Simulation summary

Crystal, System, Theory, Remark, Result
OH-terminated amorphous TiO₂ (4.1 OH nm⁻²), "reaction C4H9S* → C4H8 + S* + H* at a full inhibitor layer of butanethiol (bound by BuSH + OH* → C4H9S* + H2O; 2.7 per nm²), supercell area of 1.46 nm²", HSE06-D3(BJ)//r²SCAN+rVV10, r2SCAN+rVV10 missed its lab check on layers' densities and losses; one patch of a glass that a learned potential made; other bonds change too, reaction energy (to the adsorbed products) 1.34 eV; reaction energy (to the separated products) 2.10 eV; desorption energy of the gaseous product 0.77 eV
CH₄ on Al/Co-terminated CoAl(110), -, optB88-vdW//rev-vdW-DF2, the same calculation in rev-vdW-DF2 missed its lab check on binding energies, harmonic free energy of adsorption at 10 Pa (200 °C) 0.65 eV; harmonic free energy of adsorption at 10 Pa (300 °C) 0.80 eV; harmonic free energy of adsorption at 10 Pa (400 °C) 0.95 eV